Cs₂F₆GaRb in Fm3̄m, No. 225, F-site Se, 1 in 18
functional: LDA
net spin magnetic moment per cell: 1 μ_B
largest local magnetic moment (spin contribution): 0.919 μ_B

Al₃V₂ in Cmcm, No. 63
functional: r2SCAN
computed band gap: 0.00 eV

In₂S₃ in Cm, No. 8, free-standing 2D crystal, 2 layers
functional: HSE06+D3
cleaving energy: 0.23 J/m^2

(100)-oriented Au₂IrZn₅ surface in I4/mmm, No. 139, 10.0 Å film
functional: r2SCAN
density of states within about 0.2 eV of the Fermi energy: 0.252 states/eV per atom

Ba₃Cl₂Sn, (010) surface slab, about 10 Å thick (on the ordered crystal's own axes), with Pb for the outermost Ba
functional: BLYP
workfunction: 3.71 eV

NbO₆Ta₂ in P4₂/mnm, No. 136, Nb-site Fe, 1 in 4
functional: r2SCAN
remark: doubtful
spin polarisation near the Fermi level: -29.11 %
net spin magnetic moment per cell: 2.236 μ_B

Hf2ZrIrAu2Al3 in Amm2, (010) surface, 5.8 Å film
functional: HSE06
computed band gap: 0.00 eV

Sr3CaAl8 in P3m1
functional: WC
density of states within about 0.4 eV of the Fermi energy: 0.496 states/eV per atom

Ge₂SiTi₆ in P31m, No. 157
functional: WC
density of states within about 0.4 eV of the Fermi energy: 0.728 states/eV per atom

Co₇Mn in Fm3̄m, No. 225, neutral C interstitial, 32-atom cell
functional: r2SCAN
density of states within about 0.4 eV of the Fermi energy: 0.724 states/eV per atom
spin polarisation near the Fermi level: -56.36 %
largest local magnetic moment (spin contribution): 3.357 μ_B

ordered Sn₀.₃₇₅Ge₀.₂₅Si₀.₃₇₅ in Pmm2, No. 25, neutral Si antisite on the Sn site (site 2 of 3), 32-atom cell
functional: r2SCAN
average displacement of first-nearest-neighbor atoms away from the defect site: -0.165 Å
maximum displacement of a host atom from its unrelaxed position: 0.174 Å

ordered Sc₂In₀.₅Al₀.₅, (112̄0) surface slab, about 7 Å thick, with Cd for the outermost Al
functional: HSE06
remark: doubtful: this k-mesh is coarse for a metal
workfunction: 3.93 eV

Al₄Cu₃Mn in P4/mmm, No. 123
functional: HSE06
density of states within about 0.2 eV of the Fermi energy: 0.202 states/eV per atom
spin polarisation near the Fermi level: -7.06 %
largest local magnetic moment (spin contribution): 3.458 μ_B

In6AlGaSb8 in Amm2
functional: r2SCAN
average distance from Al to its 4 nearest neighbors: 2.685 Å

GaSbSeTe₂ in Cm, No. 8
functional: rev-vdW-DF2
remark: doubtful: a reported test of magnetic order or of stability may not show what is said of it
volumetric mass density: 5.720 g/cc

ordered La₂Si₀.₅Ge₀.₅Br₂ in P2/m, No. 10
functional: r2SCAN+D3(BJ)
remark: doubtful
CBM effective mass: 0.42 m_e

(101̄0)-oriented NO₂Tl surface in P3₁21, No. 152, 15.9 Å film
functional: MS1
remark: doubtful: the cells may differ in a second way, such as a distortion that only some of them made, so their differences needn't come from the stated change
electron affinity: 3.12 eV

NTaW in P31m, No. 157, neutral vacant N site (site 2 of 2), 27-atom cell, from the pure elements
functional: HSE06
remark: doubtful: it includes the strain energy of another functional's geometry
E_f: 2.24 eV

CuInSn, (101) surface slab, about 11 Å thick ({111} on the underlying cubic axes), with Pd for the outermost In
functional: PBEsol
workfunction: 4.39 eV

BiNbZr in Fmmm, No. 69
functional: r2SCAN
cell length a: 5.994 Å
lattice parameter b: 6.001 Å
lattice parameter c: 15.01 Å
volumetric mass density: 9.675 g/cc
⟨dNN⟩: 3.001 Å
average distance from Bi to its 9 nearest neighbors: 3.010 Å

Mg₃O₈V₂ in Cmce, No. 64, Mg-site Te (site 2 of 2), 1 in 6
functional: r2SCAN
net spin magnetic moment per cell: 2 μ_B
largest local magnetic moment (spin contribution): 0.763 μ_B

(100)-oriented In₃Sn surface in I4/mmm, No. 139, 7.0 Å film
functional: r2SCAN
E_surf: 0.37 J/m^2

(112̄0)-oriented ordered Sc₀.₄In₀.₆N surface in R3m, No. 160, 5.2 Å film
functional: HSE06
computed band gap: 1.58 eV

(100)-oriented NNb₂Zr surface in P4/nmm, No. 129, 9.8 Å film
functional: MS0
density of states within about 0.2 eV of the Fermi energy: 0.828 states/eV per atom

H-type La₂O₇Si₂ in P1̄, No. 2, neutral vacant La site (site 1 of 4), 44-atom cell, from the pure elements
functional: HSE06
remark: doubtful: it includes the strain energy of another functional's geometry
E_f: 16.27 eV

BGaNP in P3m1, No. 156, neutral native Ga interstitial, 36-atom cell, from the pure elements
functional: SCAN+rVV10
E_f: 7.64 eV

(100)-oriented Pt₂PuSi₂ surface in P4/nmm, No. 129, 8.4 Å film
functional: r2SCAN
remark: not the ground state
magnetic moment per atom: 1.03 μB per atom

MgMnSn₄ in Fmmm, No. 69, neutral vacant Mn site, 24-atom cell, from the pure elements
functional: MACE-MPA-0 (machine-learned potential)
E_f: 0.40 eV

AsGa₇P₆ in R3, No. 146, P-site S (site 1 of 2), 1 in 12
functional: r2SCAN+rVV10
computed maximum gap around the Fermi energy: 1.782 eV
computed E_LUMO − E_HOMO: 0.000 eV

NbNiTa in Fmmm, No. 69, Ni-site Mn, 1 in 12
functional: PBEsol
density of states within about 0.4 eV of the Fermi energy: 0.992 states/eV per atom

(110)-oriented Pt₄Ta₃ surface in I4/mmm, No. 139, 4.7 Å film
functional: r2SCAN+SOC
remark: doubtful
density of states within about 0.2 eV of the Fermi energy: 0.600 states/eV per atom

C₅NTi₃V₃ in P4/mmm, No. 123, neutral vacant C site (site 1 of 3), 48-atom cell
functional: PBEsol
remark: doubtful
net spin magnetic moment per cell: 0.399 μ_B